DFT results

Formula, Symmetry, Method, Remark, Excess enthalpy over a mechanical mixture of P-421m YAgS2 and P-421m YAgTe2 [meV per atom]
Y2Ag2TeS3, Cm, hybrid DFT (HSE06), doubtful: it includes the strain energy of another functional's geometry, 25.86